Calculated properties

FePt3 (space group P4/mmm), +0.8% uniaxial strain along [001] by DFT-PBEsol -> mean transverse strain -0.298 %
intermetallic AuAg9InSn (space group P4mm, No. 99), -1% uniaxial strain along [001] by DFT-r2SCAN -> mean transverse strain 0.383 %
In2Ga2P3As (space group R3m), +3% uniaxial strain along [0001] by DFT-r2SCAN -> mean transverse strain -0.603 %
hollandite KO8Ru4, +1% uniaxial strain along [001] by DFT-PBE -> mean transverse strain -0.342 %
ordered Ga0.5Al0.5As0.5Sb0.5 (space group R3m, No. 160), +1% uniaxial strain along [0001] by DFT-PBEsol -> mean transverse strain -0.202 %
ordered Hg0.5Zn0.5Te (space group P3m1, No. 156), +1% uniaxial strain along [0001] by DFT-PBEsol -> mean transverse strain -0.272 %
Zr4WC5 (zirconium tungsten carbide) (space group R-3m, No. 166), +1.5% uniaxial strain along [0001] by DFT-PBEsol -> mean transverse strain -0.373 %
TaNbCo3Ga (space group P-6m2), -0.8% uniaxial strain along [0001] by DFT-PBE -> mean transverse strain 0.242 %